| crystal | space group | system | functional | result |
|---|---|---|---|---|
| La3Y2Sn3 | P63/mcm, hexagonal | point defect Cd_Sn, substituted fraction x = 1/12 | r²SCAN | DOS near E_F (about ±0.4 eV) 0.917 states/eV per atom |
| Ta6Zn7 | R-3m, rhombohedral | point defect Al_Zn (6-fold site), 14.3% Al doping | LDA | DOS near E_F (about ±0.4 eV) 0.477 states/eV per atom |
| HfNbNiSi2 | C2/m, monoclinic | - | HSE06 | DOS near E_F (about ±0.4 eV) 0.367 states/eV per atom |
| Zr3VTe8 | R-3m | - | LDA (VWN) | DOS near E_F (about ±0.4 eV) 0.529 states/eV per atom; spin polarization near the Fermi level 38.20 %; maximum spin magnetic moment on a single atom 1.492 μB |